Simulation summary

crystal & space group & theory & result \\
\hline
PtW7O24 & P-1 & r2SCAN+U & V/N 12.9 A^3/atom \\
CuMnNiO$_{4}$ & P4$_{1}$22, #91 & r2SCAN+U & computed VBM–CBM gap 0.09 eV \\